At the rVV10 level, a substitutional vanadium impurity at the tungsten site (next to 5 S and 1 Te) in monoclinic W<sub>3</sub>S<sub>4</sub>Te<sub>2</sub> in Cm (1 of 9 replaced) shows a substitution energy of -0.5 eV. At the vdW-DF3-opt1 level, a substitutional silver impurity at the sodium site in orthorhombic KNa<sub>2</sub>BO<sub>3</sub> in Pmmn (1 of 8 replaced) (remark: doubtful: it includes the strain energy of another functional's geometry) shows a substitution energy of 3.0 eV. At the MACE-MPA-0 (machine-learned potential) level, a substitutional nickel impurity at the platinum site in tetragonal MgTiIrPt intermetallic in I-4m2 (1 of 8 replaced) shows a substitution energy of 1.2 eV. At the r2SCAN level, a substitutional aluminum impurity at the cobalt site in tetragonal Co<sub>2</sub>NiAg intermetallic in I4/mmm (1 of 18 replaced) shows a substitution energy of -1.2 eV. According to MACE-MPA-0 (machine-learned potential), a substitutional arsenic impurity at the phosphorus site in hexagonal magnesium nickel phosphide MgNiP in P6<sub>3</sub>/mmc (1 of 8 replaced) has a substitution energy of 0.5 eV. At the PBEsol level, a substitutional tin impurity at the lead site (4-fold site) in hexagonal Pb<sub>7</sub>F<sub>12</sub>Br<sub>2</sub> in P-6 (1 of 14 replaced) shows a substitution energy of 0.2 eV. At the HSE06 level, a substitutional lead impurity at the silicon site in tetragonal calcium iridium aluminum silicide CaIrAl<sub>4</sub>Si<sub>2</sub> in P4/mmm (1 of 8 replaced) shows a substitution energy of 1.2 eV. According to MS-B86bl, a substitutional tin impurity at the aluminum site in trigonal cobalt aluminum silicide Co<sub>2</sub>AlSi<sub>2</sub> in P-3m1 (1 of 9 replaced) (remark: doubtful: it includes the strain energy of another functional's geometry) has a substitution energy of 2.0 eV. At the r2SCAN level, As substituting for Ge in GaGe2Bi in I-42d (1 in 16) shows a substitution energy of -0.1 eV. According to r2SCAN+SOC, a substitutional phosphorus impurity at the carbon site in hexagonal hafnium zinc carbide Hf<sub>2</sub>ZnC in P6<sub>3</sub>/mmc (1 of 8 replaced) (remark: doubtful: it includes the strain energy of another functional's geometry) has a substitution energy of 0.6 eV. According to LDA, a substitutional lead impurity at the indium site (next to 3 Cu, 3 In and 8 Ni) in trigonal Ni<sub>5</sub>Cu<sub>3</sub>In<sub>4</sub> intermetallic in P3m1 (1 of 12 replaced) (remark: doubtful: it includes the strain energy of another functional's geometry) has a substitution energy of 1.0 eV. According to SCAN, a substitutional indium impurity at the antimony site (site 1 of 2) in tetragonal calcium bismuth antimonide Ca<sub>8</sub>BiSb<sub>5</sub> in I-4 (1 of 10 replaced) (remark: doubtful: it includes the strain energy of another functional's geometry) has a substitution energy of 0.8 eV. According to HSE06, a substitutional indium impurity at the magnesium site in tetragonal Mg<sub>2</sub>YPd<sub>5</sub> intermetallic in I4/mmm (1 of 8 replaced) has a substitution energy of 0.1 eV. According to PET-OMat-S (machine-learned potential), a substitutional beryllium impurity at the nickel site in B20 nickel monosilicide (1 of 16 replaced) has a substitution energy of 2.0 eV. According to SOGGA, a substitutional aluminum impurity at the germanium site in orthorhombic lanthanum zinc gallium germanide LaZn<sub>2</sub>GaGe in Cmme (1 of 6 replaced) (remark: doubtful: it includes the strain energy of another functional's geometry) has a substitution energy of 0.5 eV. According to MACE-MPA-0 (machine-learned potential), a substitutional sulfur impurity at the phosphorus site in monoclinic B<sub>2</sub>PAs in Cm (+1.2% biaxial strain in the (10-10) plane (cubic {211}), 1 in 9 substituted) has a substitution energy of 0.8 eV. According to HSE06, a substitutional oxygen impurity at the sulfur site (4-fold site) in Chevrel-phase Mo<sub>3</sub>S<sub>4</sub> (1 of 16 replaced) (remark: doubtful: it includes the strain energy of another functional's geometry) has a substitution energy of -0.5 eV. According to LDA, a substitutional osmium impurity at the iron site in tetragonal titanium iron oxide TiFeO<sub>4</sub> in I-4m2 (1 of 5 replaced) (remark: doubtful: it includes the strain energy of another functional's geometry) has a substitution energy of 0.5 eV. According to r2SCAN, a substitutional aluminum impurity at the silicon site (site 3 of 6) in trigonal GeSi<sub>3</sub> in P3m1 (1 of 24 replaced) has a substitution energy of 0.8 eV. At the SevenNet-0 (machine-learned potential) level, a substitutional tin impurity at the aluminum site (site 1 of 2) in orthorhombic indium gallium aluminum antimonide In<sub>2</sub>GaAl<sub>3</sub>Sb<sub>6</sub> in Pmm2 (1 of 6 replaced) shows a substitution energy of 0.4 eV. According to PBEsol, a substitutional zinc impurity at the germanium site in α-quartz germanium dioxide (1 of 9 replaced) has a substitution energy of 5.4 eV. At the SOGGA11 level, a N dopant on a B site (N_B) in Sc₂Rh₅ZnB₂ in P4/mbm, No. 127 (substitution level 1/8) (remark: doubtful: it includes the strain energy of another functional's geometry) shows a substitution energy of 2.6 eV. At the SevenNet-0 (machine-learned potential) level, a substitutional manganese impurity at the titanium site (site 2 of 2) in trigonal Ti<sub>2</sub>AgAl<sub>3</sub> intermetallic in P3m1 (1 of 8 replaced) shows a substitution energy of 0.2 eV. At the HSE06 level, a substitutional bismuth impurity at the zinc site in monoclinic ZnInGeAs<sub>3</sub> in Cm (1 of 6 replaced) (remark: doubtful: it includes the strain energy of another functional's geometry) shows a substitution energy of 2.4 eV.